## Hf2InAl intermetallic (P4/mmm)
r2SCAN meta-GGA results
N(EF): 0.68 per eV per atom

## HfNbMoZn intermetallic (P4mm)
r2SCAN meta-GGA results
N(EF): 0.78 per eV per atom

## monoclinic ReO2 (P2_1/c)
r2SCAN meta-GGA results
N(EF): 0.091 per eV per atom

## Ca2PdPt3 intermetallic (R-3m)
r2SCAN meta-GGA results
N(EF): 0.65 per eV per atom

## gadolinium protactinium telluride (GdPaTe4) (Imm2)
r2SCAN+rVV10 results
N(EF): 0.22 per eV per atom

## scandium magnesium rhodium phosphide (ScMg2Rh5P2) (P4/mbm)
r2SCAN meta-GGA results
N(EF): 0.32 per eV per atom

## scandium zirconium sulfide (Sc2ZrS3) (P6_3/mmc)
r2SCAN meta-GGA results
N(EF): 0.38 per eV per atom

## barium rhodium germanide (BaRh3Ge2) (Imma)
r2SCAN meta-GGA results
N(EF): 0.31 per eV per atom

## BaIn7Sn5 (Imm2)
r2SCAN meta-GGA results
N(EF): 0.45 per eV per atom

## NaCuCoO4 (P2/m)
r2SCAN+U results
N(EF): 0.41 per eV per atom

## CoIr5 intermetallic (Cmmm)
r2SCAN meta-GGA results
N(EF): 0.80 per eV per atom

## TiTaPdPt intermetallic (P4mm)
r2SCAN meta-GGA results
N(EF): 0.51 per eV per atom

## Sc5Ni2 intermetallic (C2/c)
r2SCAN meta-GGA results
N(EF): 1.21 per eV per atom

## aluminum ruthenium iridium oxide (AlRuIrO6) (P-31c)
r2SCAN meta-GGA results
N(EF): 0.41 per eV per atom

## YAu3 intermetallic (Pmmn)
r2SCAN meta-GGA results
N(EF): 0.32 per eV per atom

## L12 ErPt3
r2SCAN meta-GGA results
N(EF): 0.72 per eV per atom

## Y3RhPtIn3Ge (P-6)
r2SCAN meta-GGA results
N(EF): 0.44 per eV per atom

## TiV4Al5 intermetallic (P4/mmm)
r2SCAN meta-GGA results
N(EF): 0.49 per eV per atom

## La6Co2Pt (P-31m)
r2SCAN+rVV10 results
N(EF): 0.91 per eV per atom

## Ca2Fe3Al9 intermetallic (C2/c)
r2SCAN meta-GGA results
N(EF): 0.48 per eV per atom

## calcium palladium silicide (Ca2PdSi3) (Fmmm)
r2SCAN meta-GGA results
N(EF): 0.34 per eV per atom

## PdPt4Zn2 intermetallic (R-3m)
r2SCAN meta-GGA results
N(EF): 0.58 per eV per atom

## Cr4AlB6 (Cmmm)
r2SCAN meta-GGA results
N(EF): 0.27 per eV per atom

## AuGeP2 (I-42d)
r2SCAN meta-GGA results
N(EF): 0.49 per eV per atom

## Mg5Ag6Sn intermetallic (Cmmm)
r2SCAN meta-GGA results
N(EF): 0.22 per eV per atom

## La3NiPd intermetallic (P2_1/m)
r2SCAN meta-GGA results
N(EF): 0.84 per eV per atom

## Sr5Mg2 (C2/c)
r2SCAN meta-GGA results
N(EF): 0.81 per eV per atom

## lanthanum nickel palladium germanide (La3Ni2Pd2Ge4) (Immm)
r2SCAN meta-GGA results
N(EF): 0.65 per eV per atom

## uranium iridium germanide (UIrGe) (Pnma)
r2SCAN meta-GGA results
N(EF): 0.49 per eV per atom

## FeCoNi3 intermetallic (Cmcm)
r2SCAN meta-GGA results
N(EF): 0.60 per eV per atom

## thallium lead neptunium oxide (TlPb2NpO8) (Cmmm)
r2SCAN meta-GGA results
N(EF): 0.16 per eV per atom

## Mg2Zn3Ga4 intermetallic (Fmmm)
r2SCAN meta-GGA results
N(EF): 0.31 per eV per atom